Simulation summary

formula; case; theory; remark; result
corundum (Al₂O₃); zinc at the aluminum position adjacent to nitrogen at the oxygen position, charge -1, spin 1/2, about C1 symmetry, nucleus: O with 3 Al at 1.81 to 1.91 Å and 1 Zn at 2.19 Å, 2.67 Å from the atom with the most spin; PBEsol on HSE06 geometries; -; "¹⁷O isotropic hyperfine coupling constant -10.4 MHz; ¹⁷O anisotropic HFCC A_aniso (A∥ = A_iso + 2A_aniso) -5.12 MHz; electric quadrupole interaction constant eQV_zz/h of O-17 2.34 MHz; integrated spin magnetization in the atom's Voronoi volume 0.030 electrons"
intergranular diffusion of P along the Σ5 (310)[001] symmetrical tilt boundary in fcc Ir; -; PBEsol; the same calculation in r2SCAN missed its lab check; "barrier to phosphorus migration by an interstitial or interstitialcy mechanism along [001] 1.77 eV; barrier to phosphorus migration by an interstitial or interstitialcy mechanism along [13̄0] 1.80 eV"